According to kinetic Monte Carlo on r²SCAN (VASP), oxygen on a monolayer of Ru on Re(0001), after 300 L of O2 at 600 K has an O* coverage of 0.73 ML.
At the PET-MAD (a learned potential, grain ang: 15, relaxed ang: 10) level, the Cu Σ5(210) GB (structure 2) co-doped with C (interstitial site 2) and O (loose substitutional site) shows a segregation energy per point defect of -0.7 eV, a grain boundary energy (GBE) of 0.27 J m-2 and a grain-boundary free volume of 0.849 Å.
At the a tunnelling model on HSE06 + SOC level, Sn for Ge in plane 2 (site 4, with 1 Ti, 3 Ge and 1 Si as neighbours) at a contact of amorphous Ti0.33(Si,Ge)0.67 on Si0.5Ge0.5, sample 4 shows a log10 of the specific contact resistance in Ω cm² of -8.94.
At the r2SCAN level, substitutional P on Si site 3 (2 Ni and 2 Si neighbors) in layer 1 of the a-Ni0.50Si0.50/Si interface (sample 2) shows a volume expansion caused by the dopant of 0.403 Å^3, a residual energy (dopant removed) of 0.0013 eV and a size of the volume change retained after the dopant is taken out of 0.033 Å^3.
At the the mean of r²SCAN and BEEF-vdW level, O/Co(1 ML)/Ni(111) (ε = +1%) shows an O adatom adsorption energy (1/4 ML) of -2.70 eV, a ΔΦ at 1/4 ML of 0.54 eV and an energy change on swapping the surface and subsurface layers under oxygen of 0.059 eV atom⁻¹.
At the r²SCAN (VASP, free layers: 2, k points: 12, layers: 4) level, oxygen on a monolayer of Al on Ag on Al(111) at +2% strain shows an O adatom adsorption energy (1/4 ML) of -4.67 eV and a differential Ead of O (θ from 1/4 to 1/2 ML) of -5.03 eV.
At the the mean of r²SCAN and BEEF-vdW level, oxygen chemisorbed on a one-atom-thick palladium overlayer on the (0001) face of ruthenium shows an O adatom adsorption energy (1/4 ML) of -0.74 eV, a differential Ead of O (θ from 1/4 to 1/2 ML) of -0.12 eV, a differential adsorption energy of oxygen on going from 1/2 to 1 monolayer of 1.15 eV, a ΔΦ at 1/4 ML of 0.97 eV, an O–surface stretching frequency at 1/4 ML of 458 cm^-1 and an energy change on swapping the surface and subsurface layers under oxygen of -0.12 eV atom⁻¹.
According to r²SCAN (our DFT code, on a learned potential's structure, mesh ang: 45), the Rh Σ11(332) grain boundary (structure 2) with C at interstitial site 1, H at interstitial site 2, substitutional S at the loose site and substitutional C at the tight site has a segregation energy per point defect of -0.3 eV and a grain boundary energy (GBE) of 0.89 J m-2.